Crystal, Space group, Method, Reflectance at a wavelength of 450 nm [%], Reflectance at a wavelength of 550 nm [%], Reflectance at a wavelength of 633 nm [%], Reflectance at a wavelength of 650 nm [%]
Nb5Mn4Fe, P4/mmm, r2SCAN, 61, 63, 63, 62
Nb14WAl, P4/mmm, r2SCAN, 55, 57, 66, 67
ZnFeY2C, P4/mmm, r2SCAN, 53, 52, 47, 45
LaSc3Al8, P3m1, r2SCAN, 59, 59, 60, 60
Au2InGeTe4, I-4, r²SCAN+rVV10, 35, 36, 40, 40
Nb10Ge6P, P-31m, r2SCAN, 48, 51, 57, 58
Ga2AgCa3, Cmmm, r2SCAN, 49, 56, 63, 65
PtAu8Zn2, C2/m, r2SCAN, 50, 61, 70, 71